First-principles data

lithium–tungsten neutral-atom pair in isolation, lowest electronic state obtained, classical binary collision, repulsive part of the potential only, energy in the centre-of-mass frame | scalar-relativistic LDA (remark: not checked against measurements) | momentum transfer cross-section σmt at a collision energy of 100 eV 2.07 Å² | momentum transfer cross-section σmt at a collision energy of 300 eV 1.13 Å² | momentum transfer cross-section σmt at a collision energy of 1000 eV 0.515 Å² | momentum transfer cross-section σmt at a collision energy of 3000 eV 0.218 Å²
iodine–barium neutral-atom pair in isolation, lowest electronic state obtained, classical binary collision, repulsive part of the potential only, energy in the centre-of-mass frame | scalar-relativistic LDA (remark: not checked against measurements) | momentum transfer cross-section σmt at a collision energy of 100 eV 6.68 Å² | momentum transfer cross-section σmt at a collision energy of 300 eV 4.05 Å² | momentum transfer cross-section σmt at a collision energy of 1000 eV 2.18 Å² | momentum transfer cross-section σmt at a collision energy of 3000 eV 1.15 Å²
titanium–cadmium neutral-atom pair in isolation, lowest electronic state obtained, classical binary collision, repulsive part of the potential only, energy in the centre-of-mass frame | scalar-relativistic MP2 (remark: not checked against measurements) | momentum transfer cross-section σmt at a collision energy of 100 eV 4.27 Å² | momentum transfer cross-section σmt at a collision energy of 300 eV 2.58 Å² | momentum transfer cross-section σmt at a collision energy of 1000 eV 1.40 Å² | momentum transfer cross-section σmt at a collision energy of 3000 eV 0.719 Å²
barium–rhenium neutral-atom pair in isolation, lowest electronic state obtained, classical binary collision, repulsive part of the potential only, energy in the centre-of-mass frame | scalar-relativistic MP2 (remark: not checked against measurements; far from CCSD(T), as second order isn't enough) | momentum transfer cross-section σmt at a collision energy of 100 eV 5.67 Å² | momentum transfer cross-section σmt at a collision energy of 300 eV 3.78 Å²
sodium–niobium neutral-atom pair in isolation, lowest electronic state obtained, classical binary collision, repulsive part of the potential only, energy in the centre-of-mass frame | scalar-relativistic Hartree-Fock (remark: not checked against measurements) | momentum transfer cross-section σmt at a collision energy of 100 eV 3.52 Å² | momentum transfer cross-section σmt at a collision energy of 300 eV 1.92 Å² | momentum transfer cross-section σmt at a collision energy of 1000 eV 0.952 Å² | momentum transfer cross-section σmt at a collision energy of 3000 eV 0.442 Å²
potassium–antimony neutral-atom pair in isolation, lowest electronic state obtained, classical binary collision, repulsive part of the potential only, energy in the centre-of-mass frame | scalar-relativistic r²SCAN (remark: not checked against measurements) | momentum transfer cross-section σmt at a collision energy of 100 eV 4.78 Å² | momentum transfer cross-section σmt at a collision energy of 300 eV 2.81 Å² | momentum transfer cross-section σmt at a collision energy of 1000 eV 1.42 Å² | momentum transfer cross-section σmt at a collision energy of 3000 eV 0.699 Å²
cadmium–tellurium neutral-atom pair in isolation, lowest electronic state obtained, classical binary collision, repulsive part of the potential only, energy in the centre-of-mass frame | scalar-relativistic ωB97M-V (remark: not checked against measurements) | momentum transfer cross-section σmt at a collision energy of 100 eV 5.44 Å² | momentum transfer cross-section σmt at a collision energy of 300 eV 3.59 Å² | momentum transfer cross-section σmt at a collision energy of 1000 eV 2.05 Å² | momentum transfer cross-section σmt at a collision energy of 3000 eV 1.11 Å²
an isolated pair of neutral Ge and Pd atoms, lowest electronic state found, classical scattering by the repulsive part of the potential, by centre-of-mass energy | scalar-relativistic r²SCAN (remark: not checked against measurements) | momentum transfer cross-section σmt at a collision energy of 100 eV 4.34 Å² | momentum transfer cross-section σmt at a collision energy of 300 eV 2.82 Å² | momentum transfer cross-section σmt at a collision energy of 1000 eV 1.53 Å² | momentum transfer cross-section σmt at a collision energy of 3000 eV 0.818 Å²
aluminum–antimony neutral-atom pair in isolation, lowest electronic state obtained, classical binary collision, repulsive part of the potential only, energy in the centre-of-mass frame | scalar-relativistic r²SCAN (remark: not checked against measurements; the basis may hold a barely bound electron too tightly) | momentum transfer cross-section σmt at a collision energy of 3000 eV 0.565 Å²
an isolated pair of neutral Sr and Ag atoms, lowest electronic state found, classical scattering by the repulsive part of the potential, by centre-of-mass energy | scalar-relativistic LDA (remark: not checked against measurements) | momentum transfer cross-section σmt at a collision energy of 100 eV 4.78 Å² | momentum transfer cross-section σmt at a collision energy of 300 eV 3.07 Å² | momentum transfer cross-section σmt at a collision energy of 1000 eV 1.76 Å² | momentum transfer cross-section σmt at a collision energy of 3000 eV 0.924 Å²
arsenic–zirconium neutral-atom pair in isolation, lowest electronic state obtained, classical binary collision, repulsive part of the potential only, energy in the centre-of-mass frame | scalar-relativistic CCSD(T) (remark: not checked against measurements) | momentum transfer cross-section σmt at a collision energy of 100 eV 4.55 Å² | momentum transfer cross-section σmt at a collision energy of 300 eV 2.78 Å² | momentum transfer cross-section σmt at a collision energy of 1000 eV 1.48 Å² | momentum transfer cross-section σmt at a collision energy of 3000 eV 0.790 Å²
helium–titanium neutral-atom pair in isolation, lowest electronic state obtained, classical binary collision, repulsive part of the potential only, energy in the centre-of-mass frame | scalar-relativistic Hartree-Fock (remark: not checked against measurements) | momentum transfer cross-section σmt at a collision energy of 100 eV 1.27 Å² | momentum transfer cross-section σmt at a collision energy of 300 eV 0.579 Å² | momentum transfer cross-section σmt at a collision energy of 1000 eV 0.216 Å² | momentum transfer cross-section σmt at a collision energy of 3000 eV 0.0675 Å²